Relaxed structures from a DFT study of adsorbed atomic Si on the (110) surface of Mo (Im-3m); unreconstructed, with the step along [1-11], on the vicinal (5 4 -1) surface with terraces 11.5 Å wide, one Si per 8.1 Å of step

They can include metastable forms, forms that only their symmetry keeps from distorting, and reference structures, such as a clean host or a free molecule. Many lattices were held, and may come from another functional.

A slab (69 Mo and 1 Si atoms), relaxed in PBEsol with the first 33 atoms held:
70
Lattice="8.1268 0 0 0 11.7039 0 0 0 24.6" pbc="T T F"
Mo 0.903 7.524 5.491
Mo 3.612 7.524 5.491
Mo 6.321 7.524 5.491
Mo 1.806 10.032 5.973
Mo 4.515 10.032 5.973
Mo 7.224 10.032 5.973
Mo 0 0.836 6.456
Mo 2.709 0.836 6.456
Mo 5.418 0.836 6.456
Mo 0.903 3.344 6.939
Mo 3.612 3.344 6.939
Mo 6.321 3.344 6.939
Mo 1.806 5.852 7.421
Mo 4.515 5.852 7.421
Mo 7.224 5.852 7.421
Mo 0 8.36 7.904
Mo 2.709 8.36 7.904
Mo 5.418 8.36 7.904
Mo 0.903 10.868 8.387
Mo 3.612 10.868 8.387
Mo 6.321 10.868 8.387
Mo 1.806 1.672 8.869
Mo 4.515 1.672 8.869
Mo 7.224 1.672 8.869
Mo 0 4.18 9.352
Mo 2.709 4.18 9.352
Mo 5.418 4.18 9.352
Mo 0.903 6.688 9.835
Mo 3.612 6.688 9.835
Mo 6.321 6.688 9.835
Mo 1.806 9.196 10.317
Mo 4.515 9.196 10.317
Mo 7.224 9.196 10.317
Mo 2.707 0.007 10.795
Mo 5.414 0.006 10.789
Mo 8.124 0.003 10.796
Mo 0.883 2.527 11.263
Mo 3.587 2.529 11.264
Mo 6.299 2.527 11.26
Mo 7.189 5.047 11.794
Mo 1.768 5.051 11.794
Mo 4.474 5.052 11.791
Mo 2.669 7.545 12.286
Mo 5.387 7.54 12.276
Mo 8.094 7.547 12.283
Mo 0.909 10.028 12.728
Mo 3.615 10.031 12.709
Mo 6.309 10.035 12.721
Mo 4.509 0.847 13.198
Mo 1.781 0.852 13.216
Mo 7.2 0.857 13.189
Mo 2.669 3.354 13.701
Mo 5.376 3.363 13.698
Mo 8.094 3.352 13.703
Mo 0.905 5.883 14.228
Mo 3.603 5.886 14.226
Mo 6.329 5.87 14.23
Mo 1.796 8.396 14.639
Mo 4.534 8.386 14.564
Mo 7.239 8.37 14.593
Mo 2.798 10.872 15.045
Mo 5.405 10.887 15.065
Mo 8.016 10.914 15.056
Mo 3.637 1.672 15.536
Mo 6.335 1.651 15.496
Mo 0.958 1.63 15.563
Mo 1.799 4.097 15.924
Mo 4.527 4.114 15.919
Mo 7.234 4.083 15.925
Si 1.344 10.523 16.943
